First-principles data

HSE06 on r²SCAN geometries predicts that a Zn atom (bonded to 3 O; to 4 O without the defect; 2.62 Å from the defect) at an O vacancy (charge +2; the missing O was bonded to 4 Zn; nearest metals Zn at 2.1 Å, Zn at 2.5 Å, Zn at 2.6 Å, Zn at 2.7 Å and Zn at 3.7 Å) in a-InZnO (In:Zn = 1:5) (remark: such values missed their lab check; a learned potential made the glass; includes a lasting rearrangement of the glass) has a C_Q(⁶⁷Zn) of 47.0 MHz. HSE06 on r²SCAN geometries predicts that a Zn atom (bonded to 4 O; 3.74 Å from the defect) at an O vacancy (charge 0; the missing O was bonded to 2 In and 1 Zn; nearest metals In at 1.3 Å, In at 2.2 Å, Zn at 2.8 Å, Ga at 3.2 Å and In at 3.5 Å) in a-In–Ga–Zn–O with cation ratio In:Ga:Zn = 3:1:1 (remark: such values missed their lab check; a learned potential made the glass; includes a lasting rearrangement of the glass) has a C_Q(⁶⁷Zn) of 27.4 MHz. r2SCAN meta-GGA gives a Zn atom (bonded to 4 O; 2.59 Å from the defect) at interstitial H (charge -1; as a hydroxyl; nearest metals In at 2.4 Å, Zn at 2.5 Å, In at 2.6 Å, Zn at 2.6 Å and Ga at 3.5 Å) in a-In–Ga–Zn–O with cation ratio In:Ga:Zn = 1:1:4 (remark: such values missed their lab check; a learned potential made the glass; it may ionize in a larger cell; metals trap two of the electrons, and in HSE06 such forms are almost never as stable as charge +1) a C_Q(⁶⁷Zn) of -28.3 MHz and an asymmetry parameter η of the electric field gradient tensor of 0.62. LAK on r²SCAN geometries predicts that a Zn atom (bonded to 5 O at 1.92 to 2.23 Å) in a-InGaZnO4 at a low density of 5.53 g/cm³ (undefected host, quenched structure no. 2) (remark: such values missed their lab check; a learned potential made the glass) has a C_Q(⁶⁷Zn) of -28.5 MHz. HSE06 on r²SCAN geometries gives a Zn atom (bonded to 5 O; 2.40 Å from the defect) at interstitial H (charge +1; as a hydroxyl; nearest metals Zn at 2.4 Å, Ga at 2.5 Å, In at 2.6 Å, In at 2.9 Å and Ga at 3.0 Å) in a-In–Ga–Zn–O with cation ratio In:Ga:Zn = 3:2:1 (remark: such values missed their lab check; a learned potential made the glass) a C_Q(⁶⁷Zn) of -25.6 MHz. HSE06 on r²SCAN geometries predicts that a Zn atom (bonded to 5 O at 1.94 to 2.42 Å) in a-In–Ga–Zn–O with cation ratio In:Ga:Zn = 4:2:3 (undefected host, quenched structure no. 2) (remark: such values missed their lab check; a learned potential made the glass; the sign means little, as η is near 1) has a C_Q(⁶⁷Zn) of -17.4 MHz. r2SCAN meta-GGA predicts that a Zn atom (bonded to 4 O at 1.90 to 2.12 Å) in a-In–Ga–Zn–O with cation ratio In:Ga:Zn = 2:1:2 (undefected host, quenched structure no. 2) (remark: such values missed their lab check; a learned potential made the glass) has a C_Q(⁶⁷Zn) of -26.3 MHz and an asymmetry parameter η of the electric field gradient tensor of 0.76. LAK on r²SCAN geometries predicts that a Zn atom (bonded to 4 O; 2.09 Å from the defect) at an O vacancy holding two H (charge +2; as one H on metal and a hydroxyl; the missing O was bonded to 1 Ga and 3 Zn; nearest metals Ga at 1.7 Å, Zn at 2.0 Å, Zn at 2.1 Å, Zn at 2.4 Å and Ga at 3.3 Å) in a-In–Ga–Zn–O with cation ratio In:Ga:Zn = 1:3:6 (remark: such values missed their lab check; a learned potential made the glass; includes a lasting rearrangement of the glass) has a C_Q(⁶⁷Zn) of -16.1 MHz. LAK on r²SCAN geometries gives a Zn atom (bonded to 3 O; to 4 O without the defect; 1.90 Å from the defect) at an O vacancy (charge 0; the missing O was bonded to 2 In and 2 Zn; nearest metals In at 1.5 Å, Zn at 1.9 Å, In at 2.6 Å, Zn at 3.0 Å and Zn at 3.0 Å) in a-InZnO (In:Zn = 1:2) (remark: such values missed their lab check; a learned potential made the glass) a C_Q(⁶⁷Zn) of -21.3 MHz. HSE06 on r²SCAN geometries gives a Zn atom (bonded to 4 O at 1.90 to 2.02 Å) in a-In–Ga–Zn–O with cation ratio In:Ga:Zn = 2:2:1 (undefected host, quenched structure no. 5) (remark: such values missed their lab check; a learned potential made the glass) a C_Q(⁶⁷Zn) of -14.4 MHz. HSE06 on r²SCAN geometries predicts that a Zn atom (bonded to 4 O; 2.28 Å from the defect) at interstitial H (charge -1; as a hydroxyl; nearest metals Zn at 2.3 Å, Ga at 2.4 Å, Zn at 2.7 Å, In at 2.8 Å and Ga at 2.8 Å) in a-In–Ga–Zn–O with cation ratio In:Ga:Zn = 3:1:2 (remark: such values missed their lab check; a learned potential made the glass; it may ionize in a larger cell; metals trap two of the electrons, and in HSE06 such forms are almost never as stable as charge +1; includes a lasting rearrangement of the glass) has a C_Q(⁶⁷Zn) of -22.3 MHz. HSE06 on r²SCAN geometries predicts that a Zn atom (bonded to 4 O; 2.65 Å from the defect) at interstitial H (charge -1; as a hydroxyl; nearest metals Zn at 2.5 Å, Zn at 2.5 Å, Zn at 2.6 Å, Ga at 2.7 Å and In at 2.8 Å) in amorphous In-Ga-Zn oxide (In:Ga:Zn = 1:1:2) (remark: such values missed their lab check; a learned potential made the glass; metals trap two of the electrons, and in HSE06 such forms are almost never as stable as charge +1; includes a lasting rearrangement of the glass; the sign means little, as η is near 1) has a C_Q(⁶⁷Zn) of 8.6 MHz. HSE06 on r²SCAN geometries gives a Zn atom (bonded to 4 O at 1.96 to 2.04 Å) in a-InZnO (In:Zn = 1:3) (undefected host, quenched structure no. 3) (remark: such values missed their lab check; a learned potential made the glass) a C_Q(⁶⁷Zn) of 16.9 MHz. HSE06 on r²SCAN geometries predicts that a Zn atom (bonded to 4 O; to 5 O without the defect; 4.00 Å from the defect) at an O vacancy (charge +2; the missing O was bonded to 2 In, 1 Ga and 1 Zn; nearest metals Zn at 2.2 Å, Ga at 2.4 Å, In at 2.4 Å, In at 2.6 Å and Zn at 3.5 Å) in a-In–Ga–Zn–O with cation ratio In:Ga:Zn = 2:1:1 (remark: such values missed their lab check; a learned potential made the glass; the sign means little, as η is near 1) has a C_Q(⁶⁷Zn) of -27.3 MHz. LAK on r²SCAN geometries gives a Zn atom (bonded to 4 O at 1.88 to 2.07 Å) in amorphous Ga-Zn oxide (Ga:Zn = 1:1) (defect-free, quenched sample 2) (remark: such values missed their lab check; a learned potential made the glass) a C_Q(⁶⁷Zn) of -23.2 MHz. LAK on r²SCAN geometries predicts that a Zn atom (bonded to 4 O; 3.60 Å from the defect) at interstitial H (charge -1; as a hydroxyl; nearest metals Zn at 2.5 Å, Zn at 2.7 Å, Zn at 2.8 Å, Ga at 2.9 Å and Ga at 3.0 Å) in a-GaZnO (Ga:Zn = 1:2) (remark: such values missed their lab check; a learned potential made the glass; it may ionize in a larger cell; metals trap two of the electrons, and in HSE06 such forms are almost never as stable as charge +1) has a C_Q(⁶⁷Zn) of 24.1 MHz.